DFT results

| Formula | Symmetry | System | Method | Result |
|---|---|---|---|---|
| PbHfS3(010) slab | Pnma, no. 62 | 3.8-Å-thick slab | HSE06 | calculated band gap 3.3 eV |
| Li3Pb | Fm-3m, no. 225 | In_Pb, 1/8 substitution | PBE | density of electronic states g(E) within roughly 0.4 eV on either side of the Fermi level 0.319 states/eV per atom |
| Ni3RuSi8 | Pm-3m, no. 221 | - | RPBE | mixing energy relative to NiSi2 and RuSi2 in the Fm-3m structure -50.85 meV/atom |
| AgCuAl3 | P3m1, no. 156 | - | PBEsol | softest optical mode frequency at q = 0 (negative if unstable) 94.65 cm-1 |